Relaxed structures from a DFT study of the reaction Sn-O-H* + GaMe3 → Sn-O-GaMe2* + CH4 (next cycle's ligand exchange; following O-H* + SnCl4 → O-SnCl3* + HCl and then O-SnCl3* + H2O → O-SnCl2(OH)* + HCl and then O-SnCl2(OH)* + H2O → O-SnCl(OH)2* + HCl and then O-SnCl(OH)2* + H2O → O-Sn(OH)3* + HCl; the grafted Sn is bonded to one O and one OH of the surface) on α-cristobalite SiO2(101) with 4.9 single silanols per nm²

They can include metastable forms, forms that only their symmetry keeps from distorting, and reference structures, such as a clean host or a free molecule. Many lattices were held, and may come from another functional. Learned potentials proposed many of the starting structures, and made any amorphous part.

A slab (3 C, 1 Ga, 27 H, 67 O, 32 Si and 1 Sn atoms), relaxed in r2SCAN+rVV10 with the first 40 atoms held:
131
Lattice="12.8567 0 0 -2.0524 12.6918 0 0 0 27.5" pbc="T T F"
H 7.08 2.814 6
H 3.353 5.987 6
H -0.375 9.16 6
H 8.755 12.333 6
H 1.73 0.184 6.474
H 10.859 3.357 6.474
H 7.132 6.53 6.474
H 3.405 9.703 6.474
O 5.86 1.102 7.332
O 2.133 4.275 7.332
O 11.262 7.448 7.332
O 7.535 10.621 7.332
Si 6.589 2.542 7.355
Si 2.862 5.715 7.355
Si -0.866 8.888 7.355
Si 8.264 12.061 7.355
Si 2.254 0.294 7.843
O 9.266 0.518 7.774
Si 11.383 3.467 7.843
O 5.539 3.691 7.774
Si 7.656 6.64 7.843
O 1.812 6.864 7.774
Si 3.929 9.813 7.843
O 10.942 10.037 7.774
O 0 2.816 7.898
O 9.129 5.989 7.898
O 5.402 9.162 7.898
O 1.675 12.335 7.898
Si 5.232 0.017 8.345
O 2.383 1.84 8.29
Si 1.505 3.19 8.345
O 11.512 5.013 8.29
Si 10.634 6.363 8.345
O 7.785 8.186 8.29
Si 6.907 9.536 8.345
O 4.058 11.358 8.29
O 7.806 2.577 8.414
O 4.078 5.75 8.414
O 0.351 8.923 8.414
O 9.48 12.096 8.414
Si 10.779 11.238 8.849
Si 9.108 1.72 8.85
O 10.409 2.676 8.867
Si 5.377 4.892 8.853
O 6.681 5.847 8.866
Si 1.649 8.064 8.85
O 2.953 9.02 8.867
O -0.773 12.192 8.866
O 5.256 0.665 9.827
O 1.54 3.834 9.822
O 10.642 6.999 9.829
O 6.931 10.163 9.834
O 8.94 1.129 10.349
O 5.177 4.308 10.345
O 1.439 7.478 10.34
O 10.564 10.659 10.338
O 0.114 2.139 11.222
O 1.809 11.635 11.202
Si 4.589 0.387 11.266
Si 0.885 3.565 11.268
O 9.236 5.337 11.289
Si 10.014 6.758 11.296
O 5.526 8.464 11.268
Si 6.314 9.873 11.292
O -0.144 4.754 11.623
O 3.573 1.568 11.665
O 9 7.962 11.659
O 5.274 11.072 11.658
Si 9.46 1.349 11.869
Si 5.692 4.49 11.872
Si 1.96 7.646 11.862
Si -1.747 10.848 11.851
O 3.433 7.016 12.038
O -0.278 10.196 11.988
O 10.921 0.721 12.124
O 7.162 3.851 12.058
O -1.594 12.412 12.231
O 9.556 2.906 12.253
O 5.82 6.047 12.274
O 2.101 9.21 12.264
Si 1.25 10.585 12.316
O 5.777 0.4 12.384
Si 12.476 1.091 12.362
O 2.047 3.574 12.392
Si 8.687 4.268 12.381
O 11.203 6.772 12.39
Si 4.963 7.411 12.379
O 7.47 9.927 12.415
Si 5.072 12.279 12.692
O 8.399 0.553 12.821
Si 3.365 2.726 12.793
O 4.662 3.694 12.833
Si -0.356 5.889 12.767
O 0.94 6.858 12.835
Si 8.817 9.098 12.809
O 10.076 10.105 12.837
O -0.153 1.765 13.829
O 5.203 8.035 13.849
O 1.434 11.291 13.751
O 8.78 4.878 13.878
H 0.755 1.733 14.167
O 3.016 2.096 14.24
H 9.655 5.101 14.22
O -0.691 5.186 14.194
O 4.734 11.624 14.202
H -0.369 4.288 14.332
O 8.673 8.473 14.29
H 4.524 8.526 14.355
H 7.893 7.935 14.465
H 0.109 8.781 14.541
H 5.284 10.875 14.481
H 3.68 1.568 14.727
H -1.141 9.854 15.197
Sn 2.653 11.273 15.257
H -1.288 8.11 15.371
C -0.572 8.939 15.384
H 5.75 0.85 15.544
O 3.666 9.593 15.458
O 4.856 0.507 15.656
H 3.228 9.029 16.121
H 2.322 7.343 16.367
O 1.497 10.842 16.829
Ga 0.388 8.993 17.105
H 1.055 11.596 17.235
C 1.927 7.74 17.311
H 1.566 6.863 17.86
H 2.751 8.141 17.915
H -1.143 10.463 18.589
C -0.519 9.579 18.755
H -1.18 8.79 19.125
H 0.196 9.805 19.552

A slab (3 C, 1 Ga, 27 H, 67 O, 32 Si and 1 Sn atoms), relaxed in r2SCAN+rVV10 with the first 40 atoms held:
131
Lattice="12.8567 0 0 -2.0524 12.6918 0 0 0 27.5" pbc="T T F"
H 7.08 2.814 6
H 3.353 5.987 6
H -0.375 9.16 6
H 8.755 12.333 6
H 1.73 0.184 6.474
H 10.859 3.357 6.474
H 7.132 6.53 6.474
H 3.405 9.703 6.474
O 5.86 1.102 7.332
O 2.133 4.275 7.332
O 11.262 7.448 7.332
O 7.535 10.621 7.332
Si 6.589 2.542 7.355
Si 2.862 5.715 7.355
Si -0.866 8.888 7.355
Si 8.264 12.061 7.355
Si 2.254 0.294 7.843
O 9.266 0.518 7.774
Si 11.383 3.467 7.843
O 5.539 3.691 7.774
Si 7.656 6.64 7.843
O 1.812 6.864 7.774
Si 3.929 9.813 7.843
O 10.942 10.037 7.774
O 0 2.816 7.898
O 9.129 5.989 7.898
O 5.402 9.162 7.898
O 1.675 12.335 7.898
Si 5.232 0.017 8.345
O 2.383 1.84 8.29
Si 1.505 3.19 8.345
O 11.512 5.013 8.29
Si 10.634 6.363 8.345
O 7.785 8.186 8.29
Si 6.907 9.536 8.345
O 4.058 11.358 8.29
O 7.806 2.577 8.414
O 4.078 5.75 8.414
O 0.351 8.923 8.414
O 9.48 12.096 8.414
Si 1.647 8.064 8.849
Si 10.778 11.238 8.848
Si 9.108 1.72 8.851
O 10.41 2.675 8.869
Si 5.378 4.897 8.86
O 6.685 5.845 8.865
O 2.954 9.018 8.868
O -0.773 12.191 8.868
O 5.251 0.644 9.837
O 1.551 3.818 9.829
O 10.639 6.996 9.832
O 6.968 10.157 9.83
O 1.414 7.476 10.334
O 10.546 10.662 10.336
O 8.928 1.135 10.351
O 5.178 4.371 10.376
O 0.1 2.127 11.219
O 5.54 8.428 11.212
O 1.755 11.642 11.223
Si 4.58 0.369 11.278
Si 0.883 3.547 11.267
O 9.238 5.314 11.28
Si 10.007 6.742 11.294
Si 6.313 9.845 11.264
O -0.148 4.742 11.601
O 5.267 11.05 11.576
O 3.593 1.576 11.671
O 8.986 7.938 11.664
Si 9.423 1.336 11.881
Si 5.661 4.55 11.916
Si 1.928 7.654 11.857
Si 11.075 10.847 11.854
O 3.404 7.03 12.021
O -0.323 10.181 12.008
O 10.893 0.728 12.135
O 7.133 3.918 12.111
O -1.627 12.407 12.248
O 9.496 2.889 12.291
O 2.059 9.217 12.254
Si 1.202 10.588 12.336
O 5.766 0.334 12.399
Si 12.45 1.092 12.365
O 2.026 3.546 12.411
Si 8.675 4.281 12.401
O 5.76 6.093 12.391
O 11.191 6.75 12.394
Si 4.914 7.477 12.384
O 7.441 9.895 12.417
Si 5.067 12.206 12.667
O 8.373 0.506 12.815
Si 3.362 2.72 12.806
O 4.635 3.716 12.847
Si -0.364 5.864 12.753
O 0.918 6.85 12.83
Si 8.794 9.077 12.808
O 10.041 10.1 12.838
O -0.176 1.777 13.828
O 5.073 8.307 13.76
O 1.363 11.261 13.788
O 8.821 4.922 13.883
O 4.781 11.422 14.126
H 0.73 1.728 14.169
O -0.687 5.131 14.169
H 9.715 5.091 14.209
H 5.192 10.538 14.194
O 3.041 2.073 14.252
H -0.403 4.213 14.262
O 8.682 8.454 14.293
H 4.335 8.557 14.394
H 8.001 7.794 14.451
H 3.712 1.514 14.694
H 2.851 5.95 14.662
H 0.253 8.505 15.07
Sn 2.731 11.164 15.186
H 4.148 4.889 15.263
O 3.401 9.362 15.443
O 4.923 0.409 15.532
C 3.459 5.689 15.53
H 5.827 0.738 15.58
H 0.619 6.899 15.71
H 4.033 6.559 15.855
C 0.52 7.952 15.976
H 2.809 5.354 16.339
H -0.309 8.039 16.684
Ga 2.153 8.669 16.771
O 1.661 10.704 16.871
H 0.745 10.995 16.928
H 4.196 8.46 18.27
C 3.13 8.265 18.408
H 3.003 7.223 18.706
H 2.769 8.898 19.223

A slab (3 C, 1 Ga, 27 H, 67 O, 32 Si and 1 Sn atoms), relaxed in r2SCAN+rVV10 with the first 40 atoms held:
131
Lattice="12.8567 0 0 -2.0524 12.6918 0 0 0 27.5" pbc="T T F"
H 7.08 2.814 6
H 3.353 5.987 6
H -0.375 9.16 6
H 8.755 12.333 6
H 1.73 0.184 6.474
H 10.859 3.357 6.474
H 7.132 6.53 6.474
H 3.405 9.703 6.474
O 5.86 1.102 7.332
O 2.133 4.275 7.332
O 11.262 7.448 7.332
O 7.535 10.621 7.332
Si 6.589 2.542 7.355
Si 2.862 5.715 7.355
Si -0.866 8.888 7.355
Si 8.264 12.061 7.355
Si 2.254 0.294 7.843
O 9.266 0.518 7.774
Si 11.383 3.467 7.843
O 5.539 3.691 7.774
Si 7.656 6.64 7.843
O 1.812 6.864 7.774
Si 3.929 9.813 7.843
O 10.942 10.037 7.774
O 0 2.816 7.898
O 9.129 5.989 7.898
O 5.402 9.162 7.898
O 1.675 12.335 7.898
Si 5.232 0.017 8.345
O 2.383 1.84 8.29
Si 1.505 3.19 8.345
O 11.512 5.013 8.29
Si 10.634 6.363 8.345
O 7.785 8.186 8.29
Si 6.907 9.536 8.345
O 4.058 11.358 8.29
O 7.806 2.577 8.414
O 4.078 5.75 8.414
O 0.351 8.923 8.414
O 9.48 12.096 8.414
Si 1.646 8.065 8.85
Si 10.778 11.237 8.848
Si 9.103 1.717 8.854
O 10.409 2.669 8.868
Si 5.379 4.897 8.858
O 6.685 5.846 8.865
O 2.955 9.015 8.868
O -0.776 12.194 8.866
O 5.258 0.661 9.828
O 1.537 3.802 9.839
O 10.649 6.999 9.828
O 6.982 10.16 9.828
O 8.881 1.138 10.35
O 1.406 7.485 10.337
O 10.568 10.643 10.331
O 5.189 4.372 10.376
O 5.557 8.43 11.198
O 1.759 11.644 11.173
Si 4.588 0.368 11.264
O 0.045 2.176 11.277
Si 0.881 3.563 11.29
O 9.299 5.28 11.273
Si 10.025 6.731 11.291
Si 6.331 9.85 11.263
O -0.108 4.788 11.63
O 5.278 11.045 11.571
O 3.589 1.571 11.658
O 8.979 7.906 11.66
Si 9.391 1.298 11.88
Si 5.686 4.553 11.911
Si 1.933 7.672 11.854
Si 11.085 10.844 11.852
O 3.407 7.031 11.995
O -0.301 10.21 12.032
O 10.861 0.66 12.055
O 7.163 3.941 12.101
O 2.084 9.234 12.246
O -1.644 12.415 12.218
O 9.497 2.848 12.311
Si 4.917 7.475 12.348
Si 1.234 10.611 12.321
O 5.762 0.327 12.389
Si 12.396 1.077 12.351
O 2.044 3.534 12.417
Si 8.713 4.262 12.399
O 5.764 6.098 12.389
O 11.208 6.783 12.391
O 7.455 9.873 12.421
Si 5.044 12.177 12.689
O 8.359 0.47 12.833
Si 3.396 2.725 12.784
O 4.661 3.718 12.841
Si -0.348 5.91 12.777
Si 8.809 9.052 12.803
O 10.045 10.091 12.824
O 0.937 6.891 12.857
O 5.041 8.334 13.723
O 1.447 11.333 13.74
O -0.23 1.747 13.82
O 8.878 4.936 13.868
H 5.061 10.408 14.082
O 4.711 11.322 14.09
H 9.779 5.031 14.208
O -0.704 5.188 14.191
O 3.262 2.069 14.274
O 8.719 8.419 14.285
H -0.324 4.316 14.353
H 8.271 7.574 14.393
H 4.318 8.439 14.373
H 2.413 1.65 14.462
H -0.153 1.112 14.553
H 0.196 9.03 14.659
H -0.787 12.25 14.759
H 4.686 1.084 15.239
Sn 2.702 11.336 15.238
H -1.36 8.478 15.254
H 10.449 11.959 15.443
O 3.379 9.495 15.508
C -0.384 8.862 15.571
O 5.313 0.461 15.652
C -1.35 12.118 15.688
H 0.105 8.067 16.145
H 2.81 9.067 16.161
H 0.793 0.315 16.325
Ga -0.641 10.502 16.64
O 1.396 11.123 16.781
H 1.473 11.856 17.404
C -1.023 10.397 18.572
H 10.794 10.097 18.738
H -0.388 9.66 19.069
H -0.886 11.36 19.074

A slab (3 C, 1 Ga, 27 H, 67 O, 32 Si and 1 Sn atoms), relaxed in r2SCAN+rVV10 with the first 40 atoms held:
131
Lattice="12.8567 0 0 -2.0524 12.6918 0 0 0 27.5" pbc="T T F"
H 7.08 2.814 6
H 3.353 5.987 6
H -0.375 9.16 6
H 8.755 12.333 6
H 1.73 0.184 6.474
H 10.859 3.357 6.474
H 7.132 6.53 6.474
H 3.405 9.703 6.474
O 5.86 1.102 7.332
O 2.133 4.275 7.332
O 11.262 7.448 7.332
O 7.535 10.621 7.332
Si 6.589 2.542 7.355
Si 2.862 5.715 7.355
Si -0.866 8.888 7.355
Si 8.264 12.061 7.355
Si 2.254 0.294 7.843
O 9.266 0.518 7.774
Si 11.383 3.467 7.843
O 5.539 3.691 7.774
Si 7.656 6.64 7.843
O 1.812 6.864 7.774
Si 3.929 9.813 7.843
O 10.942 10.037 7.774
O 0 2.816 7.898
O 9.129 5.989 7.898
O 5.402 9.162 7.898
O 1.675 12.335 7.898
Si 5.232 0.017 8.345
O 2.383 1.84 8.29
Si 1.505 3.19 8.345
O 11.512 5.013 8.29
Si 10.634 6.363 8.345
O 7.785 8.186 8.29
Si 6.907 9.536 8.345
O 4.058 11.358 8.29
O 7.806 2.577 8.414
O 4.078 5.75 8.414
O 0.351 8.923 8.414
O 9.48 12.096 8.414
Si 10.779 11.238 8.849
Si 9.108 1.72 8.85
O 10.408 2.676 8.867
Si 5.377 4.892 8.854
O 6.68 5.847 8.866
Si 1.649 8.065 8.85
O 2.954 9.02 8.868
O -0.773 12.192 8.866
O 5.255 0.665 9.827
O 1.541 3.835 9.821
O 10.639 7.002 9.828
O 6.933 10.161 9.834
O 8.938 1.128 10.349
O 5.179 4.311 10.347
O 1.438 7.479 10.339
O 10.568 10.657 10.338
O 0.115 2.141 11.219
O 1.813 11.634 11.205
Si 4.589 0.387 11.267
Si 0.886 3.566 11.267
O 9.239 5.336 11.29
Si 10.014 6.76 11.297
O 5.53 8.461 11.27
Si 6.316 9.871 11.292
O -0.145 4.755 11.619
O 3.573 1.568 11.665
O 8.998 7.96 11.667
O 5.273 11.068 11.652
Si 9.461 1.346 11.867
Si 5.693 4.491 11.874
Si 1.96 7.646 11.861
Si -1.743 10.85 11.851
O 3.434 7.016 12.032
O -0.275 10.198 11.993
O 10.923 0.72 12.117
O 7.164 3.855 12.06
O -1.589 12.414 12.227
O 9.556 2.904 12.252
O 5.818 6.047 12.283
O 2.102 9.209 12.267
Si 1.253 10.586 12.321
O 5.782 0.402 12.382
Si 12.477 1.092 12.359
O 2.049 3.576 12.39
Si 8.691 4.267 12.382
O 11.206 6.776 12.387
Si 4.961 7.412 12.38
O 7.471 9.929 12.416
Si 5.075 12.277 12.686
O 8.404 0.547 12.821
Si 3.364 2.727 12.793
O 4.663 3.692 12.834
Si -0.356 5.888 12.764
O 0.944 6.851 12.832
Si 8.819 9.102 12.812
O 10.079 10.109 12.838
O -0.155 1.766 13.826
O 5.191 8.043 13.849
O 1.44 11.296 13.754
O 8.79 4.876 13.88
H 0.748 1.721 14.176
O 3.018 2.097 14.241
H 9.669 5.088 14.22
O -0.7 5.182 14.187
O 4.736 11.618 14.195
H -0.364 4.291 14.335
O 8.678 8.489 14.298
H 4.505 8.52 14.357
H 7.912 7.933 14.474
H 5.269 10.854 14.463
H 0.341 8.713 14.634
H 3.691 1.579 14.728
H -1.039 9.699 15.162
Sn 2.666 11.307 15.255
H -1.025 7.96 15.439
C -0.395 8.857 15.431
H 5.772 0.89 15.475
O 3.657 9.615 15.473
O 4.883 0.547 15.622
H 3.24 9.078 16.17
H 2.434 7.389 16.7
O 1.521 10.936 16.848
Ga 0.46 9.08 17.196
H 1.079 11.703 17.23
C 2.035 7.915 17.576
H 2.853 8.435 18.091
H 1.715 7.127 18.266
H -1.239 10.568 18.458
C -0.571 9.747 18.739
H -1.201 8.952 19.148
H 0.081 10.092 19.547

A slab (3 C, 1 Ga, 27 H, 67 O, 32 Si and 1 Sn atoms), relaxed in r2SCAN+rVV10 with the first 40 atoms held:
131
Lattice="12.8567 0 0 -2.0524 12.6918 0 0 0 27.5" pbc="T T F"
H 7.08 2.814 6
H 3.353 5.987 6
H -0.375 9.16 6
H 8.755 12.333 6
H 1.73 0.184 6.474
H 10.859 3.357 6.474
H 7.132 6.53 6.474
H 3.405 9.703 6.474
O 5.86 1.102 7.332
O 2.133 4.275 7.332
O 11.262 7.448 7.332
O 7.535 10.621 7.332
Si 6.589 2.542 7.355
Si 2.862 5.715 7.355
Si -0.866 8.888 7.355
Si 8.264 12.061 7.355
Si 2.254 0.294 7.843
O 9.266 0.518 7.774
Si 11.383 3.467 7.843
O 5.539 3.691 7.774
Si 7.656 6.64 7.843
O 1.812 6.864 7.774
Si 3.929 9.813 7.843
O 10.942 10.037 7.774
O 0 2.816 7.898
O 9.129 5.989 7.898
O 5.402 9.162 7.898
O 1.675 12.335 7.898
Si 5.232 0.017 8.345
O 2.383 1.84 8.29
Si 1.505 3.19 8.345
O 11.512 5.013 8.29
Si 10.634 6.363 8.345
O 7.785 8.186 8.29
Si 6.907 9.536 8.345
O 4.058 11.358 8.29
O 7.806 2.577 8.414
O 4.078 5.75 8.414
O 0.351 8.923 8.414
O 9.48 12.096 8.414
Si 9.102 1.718 8.849
Si 1.649 8.066 8.843
Si 10.779 11.236 8.849
O 10.408 2.669 8.869
Si 5.38 4.895 8.855
O 6.684 5.848 8.865
O 2.955 9.019 8.868
O -0.775 12.193 8.866
O 5.277 0.664 9.827
O 10.647 7.008 9.822
O 6.99 10.168 9.826
O 1.494 3.796 9.851
O 8.867 1.121 10.335
O 1.436 7.474 10.328
O 10.582 10.628 10.329
O 5.201 4.349 10.365
O 5.639 8.388 11.19
O 1.797 11.641 11.166
Si 4.614 0.371 11.265
O 0.106 2.141 11.34
Si 0.917 3.54 11.346
O 9.377 5.252 11.293
Si 10.072 6.716 11.298
Si 6.378 9.821 11.269
O 5.292 10.979 11.614
O 3.63 1.559 11.69
O 8.997 7.859 11.695
Si 9.446 1.26 11.839
O -0.088 4.738 11.766
Si 2.01 7.668 11.824
Si -1.726 10.809 11.841
O 10.906 0.599 11.945
Si 5.739 4.505 11.887
O 7.224 3.891 12.036
O 3.479 7.019 11.958
O -0.25 10.164 11.99
O 2.169 9.234 12.206
O -1.594 12.368 12.226
O 9.561 2.802 12.287
Si 4.994 7.426 12.331
Si 1.277 10.583 12.283
O 5.804 0.311 12.384
Si 12.419 1.017 12.373
O 2.129 3.549 12.412
Si 8.766 4.209 12.378
O 5.838 6.051 12.364
O 11.286 6.81 12.353
O 7.513 9.871 12.414
Si 5.087 12.165 12.669
O 8.414 0.439 12.813
Si 3.441 2.709 12.833
O 4.741 3.678 12.843
Si -0.279 5.95 12.818
O 1.017 6.919 12.847
Si 8.853 9.031 12.812
O 10.117 10.033 12.825
O 5.14 8.247 13.725
O 1.469 11.272 13.727
O 12.483 1.605 13.872
O 8.891 4.838 13.872
O 4.747 11.412 14.14
H 9.78 4.882 14.247
H 5.185 10.548 14.25
O 3.199 2.085 14.295
O -0.569 5.355 14.301
H 4.402 8.411 14.341
O 8.742 8.434 14.311
H 8.172 7.669 14.44
H -0.012 1.027 14.559
H 0.313 8.757 14.729
H 3.919 1.621 14.757
H -0.797 12.069 14.82
H -0.47 6.001 15.012
Sn 2.693 11.269 15.224
H -1.238 8.218 15.36
H 10.445 11.587 15.386
H 6.031 0.719 15.484
O 3.49 9.479 15.505
O 5.123 0.457 15.674
C -0.257 8.617 15.652
C -1.394 11.835 15.707
H 2.987 9.031 16.198
H 0.255 7.869 16.271
H 0.617 0.023 16.36
Ga -0.587 10.294 16.667
O 1.433 11.053 16.778
H 1.422 11.841 17.336
C -0.874 10.146 18.615
H 10.977 9.768 18.824
H -0.163 9.455 19.078
H -0.787 11.113 19.119

A slab (3 C, 1 Ga, 27 H, 67 O, 32 Si and 1 Sn atoms), relaxed in r2SCAN+rVV10 with the first 40 atoms held:
131
Lattice="12.8567 0 0 -2.0524 12.6918 0 0 0 27.5" pbc="T T F"
H 7.08 2.814 6
H 3.353 5.987 6
H -0.375 9.16 6
H 8.755 12.333 6
H 1.73 0.184 6.474
H 10.859 3.357 6.474
H 7.132 6.53 6.474
H 3.405 9.703 6.474
O 5.86 1.102 7.332
O 2.133 4.275 7.332
O 11.262 7.448 7.332
O 7.535 10.621 7.332
Si 6.589 2.542 7.355
Si 2.862 5.715 7.355
Si -0.866 8.888 7.355
Si 8.264 12.061 7.355
Si 2.254 0.294 7.843
O 9.266 0.518 7.774
Si 11.383 3.467 7.843
O 5.539 3.691 7.774
Si 7.656 6.64 7.843
O 1.812 6.864 7.774
Si 3.929 9.813 7.843
O 10.942 10.037 7.774
O 0 2.816 7.898
O 9.129 5.989 7.898
O 5.402 9.162 7.898
O 1.675 12.335 7.898
Si 5.232 0.017 8.345
O 2.383 1.84 8.29
Si 1.505 3.19 8.345
O 11.512 5.013 8.29
Si 10.634 6.363 8.345
O 7.785 8.186 8.29
Si 6.907 9.536 8.345
O 4.058 11.358 8.29
O 7.806 2.577 8.414
O 4.078 5.75 8.414
O 0.351 8.923 8.414
O 9.48 12.096 8.414
Si 1.646 8.065 8.849
Si 10.779 11.238 8.85
Si 9.102 1.718 8.851
O 10.409 2.668 8.869
Si 5.38 4.896 8.856
O 6.684 5.848 8.864
O 2.955 9.015 8.869
O -0.773 12.192 8.867
O 5.26 0.664 9.828
O 1.548 3.795 9.841
O 10.651 6.995 9.831
O 6.979 10.16 9.83
O 8.865 1.133 10.341
O 1.41 7.482 10.336
O 10.568 10.653 10.337
O 5.198 4.364 10.37
O 5.581 8.404 11.194
O 1.783 11.63 11.163
Si 4.588 0.369 11.263
O 0.064 2.153 11.266
Si 0.9 3.54 11.297
O 9.306 5.268 11.273
Si 10.038 6.716 11.295
Si 6.345 9.828 11.268
O -0.098 4.765 11.628
O 5.273 11.004 11.599
O 3.594 1.556 11.683
O 8.99 7.888 11.674
Si 9.405 1.287 11.859
Si 5.691 4.532 11.906
Si 1.941 7.657 11.852
Si 11.091 10.847 11.857
O 10.871 0.642 12.002
O 3.419 7.023 11.988
O -0.293 10.206 12.017
O 7.171 3.921 12.101
O -1.639 12.408 12.247
O 9.507 2.832 12.304
Si 4.931 7.453 12.342
O 2.088 9.219 12.251
Si 1.242 10.599 12.301
O 5.775 0.324 12.383
Si 12.396 1.071 12.353
O 2.054 3.522 12.429
Si 8.721 4.246 12.394
O 5.778 6.078 12.387
O 11.222 6.76 12.393
O 7.471 9.864 12.421
Si 5.054 12.171 12.672
O 8.373 0.458 12.823
Si 3.392 2.703 12.828
O 4.669 3.701 12.832
Si -0.334 5.883 12.777
Si 8.825 9.041 12.81
O 10.063 10.075 12.828
O 0.949 6.87 12.853
O 5.062 8.313 13.718
O 1.457 11.329 13.719
O 12.529 1.761 13.815
O 8.89 4.906 13.869
O 4.708 11.394 14.127
H 9.795 5.004 14.2
O -0.685 5.162 14.192
H 5.104 10.503 14.196
O 3.164 2.083 14.295
H -0.311 4.285 14.343
O 8.726 8.417 14.296
H 8.279 7.572 14.402
H 4.336 8.414 14.361
H -0.011 1.18 14.528
H 0.331 9.012 14.672
H 3.895 1.634 14.754
H -0.78 12.334 14.855
H -1.238 8.419 15.176
Sn 2.652 11.308 15.241
H 10.432 11.79 15.27
H 6.034 0.745 15.458
O 3.413 9.509 15.545
C -0.293 8.829 15.552
O 5.122 0.498 15.65
C -1.44 12.044 15.679
H 0.182 8.043 16.149
H 2.866 9.06 16.203
H 0.501 0.191 16.376
Ga -0.676 10.455 16.609
O 1.364 11.182 16.778
H 1.367 11.991 17.304
C -1.034 10.296 18.543
H 10.792 9.969 18.713
H -0.375 9.563 19.018
H -0.912 11.252 19.062

A slab (18 H, 67 O, 32 Si and 1 Sn atoms), relaxed in r2SCAN+rVV10 with the first 40 atoms held:
118
Lattice="12.8567 0 0 -2.0524 12.6918 0 0 0 27.5" pbc="T T F"
H 7.08 2.814 6
H 3.353 5.987 6
H -0.375 9.16 6
H 8.755 12.333 6
H 1.73 0.184 6.474
H 10.859 3.357 6.474
H 7.132 6.53 6.474
H 3.405 9.703 6.474
O 5.86 1.102 7.332
O 2.133 4.275 7.332
O 11.262 7.448 7.332
O 7.535 10.621 7.332
Si 6.589 2.542 7.355
Si 2.862 5.715 7.355
Si -0.866 8.888 7.355
Si 8.264 12.061 7.355
Si 2.254 0.294 7.843
O 9.266 0.518 7.774
Si 11.383 3.467 7.843
O 5.539 3.691 7.774
Si 7.656 6.64 7.843
O 1.812 6.864 7.774
Si 3.929 9.813 7.843
O 10.942 10.037 7.774
O 0 2.816 7.898
O 9.129 5.989 7.898
O 5.402 9.162 7.898
O 1.675 12.335 7.898
Si 5.232 0.017 8.345
O 2.383 1.84 8.29
Si 1.505 3.19 8.345
O 11.512 5.013 8.29
Si 10.634 6.363 8.345
O 7.785 8.186 8.29
Si 6.907 9.536 8.345
O 4.058 11.358 8.29
O 7.806 2.577 8.414
O 4.078 5.75 8.414
O 0.351 8.923 8.414
O 9.48 12.096 8.414
Si 9.109 1.72 8.85
Si 10.78 11.238 8.849
O 10.408 2.677 8.866
Si 5.377 4.892 8.854
O 6.68 5.848 8.866
Si 1.649 8.064 8.85
O 2.954 9.02 8.868
O -0.773 12.193 8.866
O 5.249 0.662 9.828
O 1.542 3.838 9.82
O 10.641 7.006 9.826
O 6.928 10.16 9.835
O 8.943 1.13 10.349
O 5.181 4.312 10.348
O 1.435 7.477 10.339
O 10.577 10.653 10.338
O 0.112 2.156 11.229
O 1.803 11.656 11.242
Si 4.588 0.404 11.275
Si 0.885 3.58 11.266
O 9.224 5.351 11.28
Si 10.005 6.77 11.289
O 5.507 8.484 11.287
Si 6.308 9.886 11.295
O -0.141 4.778 11.608
O 3.575 1.593 11.661
O 8.993 7.976 11.651
O 5.278 11.096 11.65
Si 9.464 1.361 11.867
Si 5.691 4.503 11.875
Si 1.955 7.656 11.86
Si -1.74 10.854 11.852
O 3.423 7.012 12.038
O -0.275 10.2 12.019
O 10.924 0.733 12.126
O 7.16 3.865 12.072
O 9.56 2.922 12.24
O 2.111 9.219 12.25
O -1.591 12.421 12.217
O 5.817 6.062 12.271
Si 1.256 10.591 12.347
O 5.786 0.428 12.382
Si 12.48 1.1 12.363
O 2.046 3.599 12.389
Si 8.689 4.28 12.378
O 11.191 6.783 12.386
Si 4.948 7.418 12.387
O 7.467 9.94 12.417
Si 5.077 12.299 12.692
O 8.404 0.573 12.823
Si 3.36 2.747 12.794
O 4.659 3.713 12.839
Si -0.362 5.904 12.756
O 0.922 6.888 12.839
Si 8.814 9.11 12.804
O 10.078 10.113 12.839
O -0.142 1.76 13.834
O 1.432 11.252 13.8
O 8.802 4.893 13.874
O 5.174 8.022 13.868
H 0.765 1.716 14.174
O 3.009 2.113 14.238
H 9.685 5.094 14.21
O -0.704 5.196 14.179
O 4.743 11.65 14.197
H -0.348 4.314 14.336
O 8.679 8.481 14.285
H 4.504 8.541 14.357
H 7.929 7.901 14.45
H 5.277 10.892 14.479
H 3.689 1.595 14.721
H 5.774 0.936 15.294
Sn 2.65 11.346 15.315
O 3.675 9.647 15.464
O 4.904 0.612 15.553
H 3.332 9.167 16.229
O 1.63 10.959 16.942
H 1.25 11.749 17.341
